{"compound": "Ba5Ru2O10", "space_group": "P63/mmc", "method": "PBEsol+U", "remark": "has imaginary modes", "high-frequency dielectric constant": 5.85, "refractive index (RI)": 2.42, "birefringence Δn": 0.264, "normal-incidence reflectance below the band gap": 0.172, "electronic part of the polarisability (αel) [Å³ per formula unit]": 39.6, "maximum polar LO phonon wavenumber [1/cm]": 723}
{"compound": "Ba₃MgTaNbO₉", "space_group": "P3m1, trigonal", "method": "r2SCAN meta-GGA", "high-frequency dielectric constant": 4.37, "lattice contribution to the static dielectric constant": 27.6, "refractive index (RI)": 2.09, "birefringence Δn": 0.029, "normal-incidence reflectance below the band gap": 0.124, "electronic part of the polarisability (αel) [Å³ per formula unit]": 26.0}
{"compound": "Sr₂AuSb", "space_group": "Fm-3m, cubic", "method": "HSE06 hybrid DFT", "high-frequency dielectric constant": 18.8, "refractive index (RI)": 4.33, "birefringence Δn": 0.000, "normal-incidence reflectance below the band gap": 0.391, "electronic part of the polarisability (αel) [Å³ per formula unit]": 24.6}
{"compound": "CsK₂PdF₅", "space_group": "P4/mbm, tetragonal", "method": "r2SCAN meta-GGA", "high-frequency dielectric constant": 2.37, "lattice contribution to the static dielectric constant": 4.08, "refractive index (RI)": 1.54, "birefringence Δn": 0.012, "normal-incidence reflectance below the band gap": 0.045, "electronic part of the polarisability (αel) [Å³ per formula unit]": 12.4}
{"compound": "Y6UO12", "space_group": "R-3", "method": "r2SCAN meta-GGA", "high-frequency dielectric constant": 4.15, "lattice contribution to the static dielectric constant": 10.9, "refractive index (RI)": 2.04, "birefringence Δn": 0.061, "normal-incidence reflectance below the band gap": 0.116, "electronic part of the polarisability (αel) [Å³ per formula unit]": 32.7}
{"compound": "MgAl₂SnO₆", "space_group": "R3, rhombohedral", "method": "HSE06 hybrid DFT", "high-frequency dielectric constant": 3.33, "refractive index (RI)": 1.83, "birefringence Δn": 0.037, "normal-incidence reflectance below the band gap": 0.085, "electronic part of the polarisability (αel) [Å³ per formula unit]": 10.1}
{"compound": "HfZrSi₂O₈", "space_group": "I-4m2, tetragonal", "method": "HSE06 hybrid DFT", "high-frequency dielectric constant": 3.62, "refractive index (RI)": 1.90, "birefringence Δn": 0.054, "normal-incidence reflectance below the band gap": 0.097, "electronic part of the polarisability (αel) [Å³ per formula unit]": 14.5}
{"compound": "Te2SO7", "space_group": "Pmn21", "method": "r2SCAN and r2SCAN+rVV10", "high-frequency dielectric constant": 3.84, "lattice contribution to the static dielectric constant": 11.0, "refractive index (RI)": 1.96, "birefringence Δn": 0.028, "normal-incidence reflectance below the band gap": 0.105, "electronic part of the polarisability (αel) [Å³ per formula unit]": 16.5}
{"compound": "Na2Ho2B2TeO10", "space_group": "P21/c", "method": "r2SCAN meta-GGA", "high-frequency dielectric constant": 3.18, "lattice contribution to the static dielectric constant": 6.35, "refractive index (RI)": 1.78, "birefringence Δn": 0.027, "normal-incidence reflectance below the band gap": 0.079, "electronic part of the polarisability (αel) [Å³ per formula unit]": 20.4}
{"compound": "NiTaO4", "space_group": "P2/c", "method": "HSE06 hybrid DFT", "high-frequency dielectric constant": 6.71, "refractive index (RI)": 2.59, "birefringence Δn": 0.435, "normal-incidence reflectance below the band gap": 0.196, "electronic part of the polarisability (αel) [Å³ per formula unit]": 9.75}
{"compound": "BiCdS₂Br", "space_group": "C2/m, monoclinic", "method": "HSE06 hybrid DFT", "high-frequency dielectric constant": 7.08, "refractive index (RI)": 2.66, "birefringence Δn": 0.419, "normal-incidence reflectance below the band gap": 0.206, "electronic part of the polarisability (αel) [Å³ per formula unit]": 20.3}
{"compound": "BaHo2O4", "space_group": "Pnma", "method": "r2SCAN meta-GGA", "high-frequency dielectric constant": 4.03, "lattice contribution to the static dielectric constant": 13.7, "refractive index (RI)": 2.01, "birefringence Δn": 0.030, "normal-incidence reflectance below the band gap": 0.112, "electronic part of the polarisability (αel) [Å³ per formula unit]": 12.9}
{"compound": "CrHfTiO₆", "space_group": "P4₂nm, tetragonal", "method": "HSE06 hybrid DFT", "high-frequency dielectric constant": 6.21, "refractive index (RI)": 2.49, "birefringence Δn": 0.017, "normal-incidence reflectance below the band gap": 0.183, "electronic part of the polarisability (αel) [Å³ per formula unit]": 14.7}
{"compound": "Sr₂Ag₂SeSF₂", "space_group": "P4mm, tetragonal", "method": "r2SCAN meta-GGA", "high-frequency dielectric constant": 4.89, "lattice contribution to the static dielectric constant": 12.3, "refractive index (RI)": 2.21, "birefringence Δn": 0.248, "normal-incidence reflectance below the band gap": 0.142, "electronic part of the polarisability (αel) [Å³ per formula unit]": 21.0}
{"compound": "FeB4O7", "space_group": "P21/m", "method": "HSE06 hybrid DFT", "high-frequency dielectric constant": 3.16, "refractive index (RI)": 1.78, "birefringence Δn": 0.038, "normal-incidence reflectance below the band gap": 0.078, "electronic part of the polarisability (αel) [Å³ per formula unit]": 9.23}
{"compound": "LaInGeS₄", "space_group": "P2₁, monoclinic", "method": "r2SCAN and r2SCAN+rVV10", "high-frequency dielectric constant": 6.47, "lattice contribution to the static dielectric constant": 10.5, "refractive index (RI)": 2.54, "birefringence Δn": 0.193, "normal-incidence reflectance below the band gap": 0.190, "electronic part of the polarisability (αel) [Å³ per formula unit]": 28.0}